Computed values

When Cp adsorbed on Si-terminated NbSi2(10-12) is calculated with rev-vdW-DF2, the shortest interfacial C–Nb bond, adsorbate C to surface Nb is 2.63 angstrom, the shortest interfacial C–Si bond, adsorbate C to surface Si is 1.95 angstrom and the max. C-C bond length (adsorbate) is 1.50 angstrom.